{"compound": "cubic Ru2CrSb", "space_group": "Fm-3m", "method": "DFT-r2SCAN", "ωp [eV]": 2.62, "Fermi velocity vF (rms) [×10⁵ m/s]": 2.22, "electrical resistivity times electron MFP [×10⁻¹⁶ Ω m²]": 17.5}
{"compound": "tetragonal Y4Mg3Ni", "space_group": "P4/mmm", "method": "DFT-r2SCAN", "bulk modulus B [GPa]": 48.3}
{"compound": "tetragonal YCr2Si2", "space_group": "I4/mmm", "method": "DFT-r2SCAN", "yttrium 4d occupation number per atom": 2.2, "centre of gravity of the occupied Y 4d states with respect to the Fermi energy [eV]": -2.41, "chromium 3d occupation number per atom": 5.0, "centre of gravity of the occupied Cr 3d states with respect to the Fermi energy [eV]": -1.99, "silicon 3p occupation number per atom": 3.1, "centre of gravity of the occupied Si 3p states with respect to the Fermi energy [eV]": -3.04}
{"compound": "tetragonal MgPd6Cu2", "space_group": "P42/mnm", "method": "DFT-r2SCAN", "spectral reflectance R(λ) at 450 nm [%]": 57, "spectral reflectance R(λ) at 550 nm [%]": 62, "spectral reflectance R(λ) at 633 nm [%]": 65, "spectral reflectance R(λ) at 650 nm [%]": 66}
{"compound": "hexagonal indium zinc sulfide", "space_group": "P-3m1", "method": "DFT-HSE06", "theoretical lowest direct bandgap [eV]": 1.05, "theoretical SOC-corrected band gap [eV]": 1.01, "observed": "ZnIn2S4 (hexagonal, P63mc): optical gap 2.44 eV (powder, hydrothermal flower-like particles about 1 um across, approximate value, UV-vis diffuse reflectance); ZnIn2S4 (phase not stated): band gap 2.99 eV (single crystal, 91 K)"}
{"compound": "monoclinic CuZrF6·4H2O", "space_group": "P21/c", "method": "r²SCAN+rVV10 shifted to the HSE06 gap", "long-wavelength index of refraction": 1.45, "electronic dielectric constant": 2.10, "real part of the complex refractive index at 589 nm": 1.45, "birefringence Δn at long wavelengths": 0.037, "birefringence at 589 nm": 0.038, "Abbe's number": 95}
{"compound": "orthorhombic NbVAs", "space_group": "Pnma", "method": "DFT-r2SCAN", "L* (CIELAB colour)": 79, "CIE a*": 3, "colour coordinate b*": 2, "CIELAB chroma C*": 3}
{"compound": "orthorhombic Ni3Cr2O8", "space_group": "C2221", "method": "r²SCAN+U", "E_hull [meV per atom]": 67, "D_calc [g/cm³]": 4.98}
{"compound": "tetragonal zinc manganite", "space_group": "I41/amd", "method": "r²SCAN+U", "mean net atomic charge of Zn from Bader analysis [e]": 1.35, "mean net atomic charge of Mn from Bader analysis [e]": 1.81, "mean net atomic charge of O from Bader analysis [e]": -1.24}
{"compound": "tetragonal Ti5CuSb2", "space_group": "I4/mcm", "method": "DFT-r2SCAN", "mean net atomic charge of Ti from Bader analysis [e]": 0.99, "mean net atomic charge of Cu from Bader analysis [e]": -1.44, "mean net atomic charge of Sb from Bader analysis [e]": -1.76}
{"compound": "hexagonal Y3RuAl3Ge2", "space_group": "P-62m", "method": "DFT-r2SCAN", "unscreened Drude ħω_p [eV]": 1.70, "smallest eigenvalue of the unscreened plasma frequency tensor [eV]": 1.44, "lowest-energy plasmon [eV]": 15.37, "opaque-surface solar absorptance α_sol [%]": 52, "visible transmittance T_vis at a film thickness of 10 nm [%]": 24, "spectral width of the indefinite-permittivity range [eV]": 0.00}
{"compound": "Nd2O2(CO3)", "space_group": "Cmcm", "method": "DFT-r2SCAN", "energy offset between the first and second valence bands [eV]": 0.05}
{"compound": "tetragonal HfZr2NbO", "space_group": "P4/mmm", "method": "DFT-r2SCAN", "total DOS at the Fermi energy calculated with SOC [per eV per atom]": 0.55, "cohesive energy Ec including the spin-orbit interaction [eV atom⁻¹]": 6.39}
{"compound": "Li2SiF6", "space_group": "P321", "method": "DFT-HSE06", "theoretical band gap Eg [eV]": 11.03}
{"compound": "triclinic Nb2Ni5Te6", "space_group": "P-1", "method": "DFT-r2SCAN", "resistivity–mean free path product along the worst axis [×10⁻¹⁶ Ω m²]": 310}
{"compound": "trigonal LaCrSnO6", "space_group": "P-31c", "method": "r²SCAN+U", "VBM offset between the two spin channels [eV]": 0.61, "width of the fully spin-polarized energy window above the CBM [eV]": 1.06}